Calculations on neutral Zr on the Ni site (4-fold site) in Zr<sub>4</sub>Ni<sub>7</sub>Ge<sub>6</sub> (Im-3m) (34-site supercell, all Δμ = 0 relative to the elemental phases) with PBEsol yield an E<sub>form</sub> of 2.12 eV.
Calculations on Ca6Mg3Cu10Au2Ga9 (C2) (middle pair) with SevenNet-l3i5 (machine-learned potential) yield an energy of the pair relative to the two isolated defects of -0.011 eV.
Calculations on Au replacing Pt in HfPtNi<sub>4</sub> (F-43m) (substituted fraction x = 1/4) with LDA yield an electronic density of states near the Fermi level (within about 0.4 eV) of 1.105 states/eV per atom.
With r2SCAN, we obtain for a (110)-oriented film of Nb<sub>5</sub>Pd<sub>4</sub>As<sub>4</sub> (~7 Å thick, outermost Pd replaced by Pt) a calculated electronic band gap of 0.00 eV.
Calculations on Hf replacing W (site 2 of 7) in W<sub>13</sub>Cr<sub>3</sub> (Amm2) (substituted fraction x = 1/26) with PET-OMAD-S (machine-learned potential) yield a substitution energy of 0.16 eV.
With PET-OMAD-S (machine-learned potential), we obtain for a neutral Cu vacancy in Ru2CuO6 (P42/mnm) (36-atom cell, from the pure elements) an E<sub>form</sub> of 1.93 eV.
Calculations on neutral Bi on the Se site in Bi<sub>2</sub>Se<sub>3</sub> (R-3c) (supercell of 30 atoms, under selenium-rich conditions) with SevenNet-l3i5 (machine-learned potential) yield an E<sub>form</sub> of 2.17 eV.
With rVV10, we obtain for Si replacing S in 2H-NbS<sub>2</sub> (P6<sub>3</sub>/mmc) (substituted fraction x = 1/16) a cell length a of 3.387 Å, a c of 11.96 Å, a mean distance between the dopant and its 3 nearest neighbours of 2.343 Å and a lattice volume change on a per-atom basis of -0.219 %.
Calculations on a (11-20)-oriented YSiO surface (R-3m) (slab thickness = 9.4 Å) with r2SCAN yield a surface formation energy of 1.47 J/m^2.
With HSE06, we obtain for TiVS<sub>4</sub> (I4<sub>1</sub>md) a calculated electronic band gap of 0.00 eV.
Calculations on a (11-20)-oriented Cd<sub>4</sub>HgSTe<sub>4</sub> surface (R3m) (slab thickness = 4.5 Å) with HSE06 yield a ⟨d<sub>NN</sub>⟩ of 2.671 Å, a film thickness t from the outermost nuclear positions of 2.929 Å and a min. internuclear distance of 2.464 Å.
Calculations on TaMo<sub>3</sub> (P-1) with r2SCAN yield a cell length a of 3.186 Å, a b-axis lattice constant of 4.492 Å and a c of 9.429 Å.
Calculations on S replacing Te (next to 3 Sc) in SrSc<sub>2</sub>Te<sub>4</sub> (P2<sub>1</sub>/m) (substituted fraction x = 1/16) with HSE06 yield a calculated widest DOS gap near the Fermi level E<sub>F</sub> of 0.830 eV and a calculated HOMO-LUMO gap of 0.830 eV.
Calculations on a neutral B interstitial in BaB6 (Pm-3m) (28-atom cell, B-rich) with PET-OMat-S (machine-learned potential) yield an E<sub>form</sub> of 3.62 eV.
With PET-OMAD-S (machine-learned potential), we obtain for Li2SrPH (Cmcm) a formation energy per atom of -0.78 eV per atom.
Calculations on a neutral vacant Ge site in CaRhGeSi<sub>2</sub> (I4mm) (25-site supercell) with vdW-DF-cx yield an electronic density of states near the Fermi level (within about 0.4 eV) of 0.415 states/eV per atom.